DFT results

When CdHf2MgPt3 (Pm, no. 6) is calculated with DFT-r2SCAN, the mean distance from Mg to its 11 nearest neighbours is 2.951 Å and the mean distance from Cd to its 11 nearest neighbours is 2.984 Å.
We ran PBEsol+DMFT on the (111) surface plane of Mn8N (Fm-3m, no. 225) (16.5 Å slab) and found that its largest lasting moment of a d shell in the paramagnet is 2.912 μB and its largest instantaneous moment of a d shell is 3.288 μB.
We ran r²SCAN+rVV10 on SSb3Zr5 (P-31m, no. 162) and found that its density of states within about 0.4 eV of the Fermi level is 0.524 states/eV per atom.
We ran HISS+SOC on the (100) surface of Cs2HgClBr3 (Immm) (5.4 Å film) and found that its calculated band gap is 3.12 eV.
We ran DFT-r2SCAN on the neutral S vacancy in InPbRh3S2 (R-3m, no. 166) (28-atom supercell) and found that its mean outward shift of the defect site's first shell of neighbours is -0.015 Å and its largest shift of a host atom is 0.250 Å.
When neutral interstitial O in C4N3OTi8 (R-3m, no. 166) (32-atom supercell) is calculated with DFT-PBEsol, the density of states within about 0.4 eV of the Fermi level is 0.324 states/eV per atom.
When HoCd2 (P6/mmm) is calculated with DFT-PBEsol, the volume is 23.6 Å³ per atom.
We ran DFT-PBEsol on the (110) surface plane of trinickel boride (I-4, no. 82) (11.8 Å slab) and found that its surface energy is 2.34 J/m².